First-principles data

## amorphous SiO2 bearing 4.1 OH groups per square nanometer, C atom (in C5H15N2Si; bonded to 3 H and Si) of the adsorbed product of the step O-H* + SiMe2(NMe2)2 → O-SiMe(NMe2)2* + CH4, coverage 0.69 per nm²
PBEsol ΔSCF on r2SCAN+rVV10 geometries results
remark: not checked against measurements; one small patch, and a learned potential made the glass; the surface is metastable, as it has a lower form; the product may have lower forms
C 1s CLS (ref.: C bonded to 3 H and 1 Si in BDMADMS gas): 0.42 eV